Computed values

r2SCAN with HSE06 band edges run on SnHf3Sr4O12 (#2), Sn_Hf, 1a site (0, 0, 0), most favorable growth conditions for the defect (remark: further charges may be stable) finished: formation energy with the Fermi level at midgap = 0.00 eV
r2SCAN with HSE06 band edges run on AlBa3F9 (#62), La_Ba, growth environment most conducive to this defect, lattice site 4c (0.05, 0.25, 0.1) (remark: further charges may be stable) finished: formation energy with the Fermi level at midgap = -1.47 eV
r2SCAN+rVV10 with HSE06 band edges run on MgCd3Te4 (P-43m), interstitial Cd, in the growth that favours it most (remark: further charges may be stable) finished: formation energy with the Fermi level at midgap = 0.98 eV
r2SCAN with HSE06 band edges run on Ca3Al2O6 (I4/mmm), Si on Al's site, in the growth that favours it most finished: formation energy with the Fermi level at midgap = 0.19 eV
r2SCAN+rVV10 with HSE06 band edges run on α-MoTe2, O_Te, under the most favorable growth conditions for the defect finished: formation energy with the Fermi level at midgap = 1.17 eV
r2SCAN with HSE06 band edges run on MgCa4Si2N6 (#70), Ca_Mg, under the most favorable growth conditions for the defect finished: formation energy with the Fermi level at midgap = 0.39 eV
r2SCAN with HSE06 band edges run on trigonal NbLiO3, Hf_Li, under the most favorable growth conditions for the defect (remark: further charges may be stable) finished: formation energy with the Fermi level at midgap = -3.46 eV
r2SCAN with HSE06 band edges run on Zr6SrO2F22 (#186), Cl_O, Wyckoff 2b, x = 1/3, y = 2/3, z = 0.35, at the chemical potential limit most favourable to the defect (remark: The perfect crystal gains by a distortion that a defect or a carrier set off in another calculation, so it is probably unstable at 0 K, and these numbers are for the undistorted form) finished: formation energy with the Fermi level at midgap = -1.20 eV
r2SCAN with HSE06 band edges run on Ag6W3O20Te4 (#15), Mn_Te, Wyckoff position 8f (0.08, 0.36, 0.04), chemical potentials set by the host's decomposition products finished: formation energy with the Fermi level at midgap = 2.07 eV
r2SCAN with HSE06 band edges run on tetragonal BaTiO3 (P4mm), W on Ti's site, in the growth that favours it most (remark: further charges may be stable; By its imaginary polar vibration the perfect crystal would distort at 0 K, and these numbers are for the undistorted form) finished: formation energy with the Fermi level at midgap = -2.47 eV
r2SCAN with HSE06 band edges run on weberite-type TaY3O7 (#20), Cl_O, growth environment most conducive to this defect, lattice site 8c (0.18, 0.37, 0.54) (remark: further charges may be stable) finished: formation energy with the Fermi level at midgap = 0.62 eV
r2SCAN with HSE06 band edges run on WSr3O6 (#14), Nb_W, under the most favorable growth conditions for the defect (remark: further charges may be stable) finished: formation energy with the Fermi level at midgap = 0.10 eV
r2SCAN with HSE06 band edges run on Ir2GaBiS6 (#11), Mn_Ir, crystallographic site 2e at (0.25, 0.25, 0.75), synthesis conditions most favoring the defect (remark: further charges may be stable) finished: formation energy with the Fermi level at midgap = 0.09 eV
r2SCAN with HSE06 band edges run on BaSiF6 (#166), Cr_Si, under the most favorable growth conditions for the defect finished: formation energy with the Fermi level at midgap = -1.12 eV
r2SCAN with HSE06 band edges run on Lu2WO6 (P2/c), W on Lu's site, site 4g at 0.3 0.32 0.92, in the growth that favours it most (remark: further charges may be stable) finished: formation energy with the Fermi level at midgap = -2.11 eV
r2SCAN+rVV10 with HSE06 band edges run on Sr4As2O (I4/mmm), interstitial Sr, in the growth that favours it most (remark: further charges may be stable) finished: formation energy with the Fermi level at midgap = 0.45 eV
r2SCAN with HSE06 band edges run on NbLaCa2O6 (#7), F_O, 2a site (0.97, 0.47, 0.81), most favorable growth conditions for the defect (remark: further charges may be stable) finished: formation energy with the Fermi level at midgap = -0.79 eV
r2SCAN with HSE06 band edges run on Sn4Zn3BaO12 (#204), La_Ba, under the most favorable growth conditions for the defect (remark: further charges may be stable; Its formation energy is below zero at every Fermi level, so either the crystal takes up this defect in bulk, or a competing phase that would limit it isn't listed) finished: formation energy with the Fermi level at midgap = -1.80 eV
r2SCAN with HSE06 band edges run on BiLaBa2O6 (#12), W_Bi, under the most favorable growth conditions for the defect finished: formation energy with the Fermi level at midgap = -0.37 eV
r2SCAN with HSE06 band edges run on ZrCuSiAs-type ZnLaAsO, F_O, under the most favorable growth conditions for the defect (remark: further charges may be stable) finished: formation energy with the Fermi level at midgap = -0.19 eV
r2SCAN with HSE06 band edges run on ordered PbZr0.5Ti0.5O3 (#160), Ni_Ti, under the most favorable growth conditions for the defect finished: formation energy with the Fermi level at midgap = -0.08 eV
r2SCAN with HSE06 band edges run on rutile GeO2, Sb_Ge, under the most favorable growth conditions for the defect (remark: further charges may be stable) finished: formation energy with the Fermi level at midgap = -0.08 eV
r2SCAN with HSE06 band edges run on benitoite-type SnBaSi3O9, Sb_Sn, under the most favorable growth conditions for the defect finished: formation energy with the Fermi level at midgap = -0.33 eV
r2SCAN with HSE06 band edges run on cubic ZrBaO3 (#221), Ba_Zr, under the most favorable growth conditions for the defect (remark: further charges may be stable) finished: formation energy with the Fermi level at midgap = 2.53 eV